Simulation summary

Formula; Space group; Functional; Remark; Mean electron mass [m_e]
orthorhombic Sc2TaAsO8; #65; N12; -; 0.74
rhombohedral InGeS; #166; r2SCAN; -; 0.09
orthorhombic ordered Ba0.75Ca0.25Te; #65; optB88-vdW; doubtful; 0.33
CsKWO2F4; Cm; optB88-vdW; doubtful; 7.32
cubic LiNbOsGe; #216; r2SCAN; -; 0.34
monoclinic CsRbKAt3; #12; PBEsol; -; 0.27
hexagonal Ca3BSbO3; #194; AM05; -; 0.72
tetragonal Au2WS4; #121; SG4; -; 0.46